Calculated properties

polar o-HfO2 with 6.25% of the cations replaced by Ba and 3.12% of the O sites left vacant as compensation (epitaxial constraint: polar phase (111), biaxial strain 0%, orientation of lowest energy for this phase, 1 SQS, Hf30Ba2O62) was studied in PBEsol (remark: not checked against measurements), where its film energy relative to the polar orthorhombic phase (Pca2_1) film equals 0.0 meV per formula unit.

A Mn atom occupying a Ga lattice site paired with a P atom occupying a N lattice site (Mn_Ga–P_N) in wurtzite gallium nitride (charge 0, spin 2, about C3v symmetry, nucleus: Ga with 3 N at 1.93 to 1.94 Å and 1 P at 2.24 Å, 3.74 Å from the atom with the most spin, mean of 3 alike) was studied in DD-PBE0 on HSE06 geometries, where its ⁶⁹Ga nuclear quadrupole coupling eQV_zz/h equals -6.47 MHz and its atomic spin population (Voronoi partitioning) equals 0.008 electrons.

The etch step *Sn + *OH + HF(g) + HF(g) → *Sn-F + HF(g) + H2O(g) (HF turning OH into H2O, with a second HF as the proton's relay) on hydroxylated rutile SnO2(110), with 4.7 terminal OH and 4.7 bridging OH per nm² (periodic slab with a lateral area of 1.29 nm²) was studied in r2SCAN+rVV10 (remark: sensitive to the slab's thickness), where its calculated pre-reaction bandgap of the thin slab with surface states equals 2.29 eV, its calculated transition-state bandgap of the thin slab with surface states equals 2.27 eV and its calculated electronic band gap of the thin slab model at the end of the step, including surface states, with any evolved gas removed equals 2.26 eV.

Within ωB97M-V/SMD//B3LYP-D4, the first transition state in the aqueous cleavage of the Ge-O bond of Ge(GeH3)2(OH)-OGeH3 (a cluster model of germanium's native oxide) by HF2⁻ (3 further explicit waters, etchant at 1 mol/L, associative path; at this point: Ge-F forms and H transfer) is found to have a Ge-O Wiberg bond order (bond to the leaving group) of 0.68, an intrinsic atomic orbital partial charge on the central germanium atom of 0.90 e, a partial charge on the leaving oxygen from intrinsic atomic orbital analysis of -0.86 e and a WBI(Ge–F, forming) of 0.07.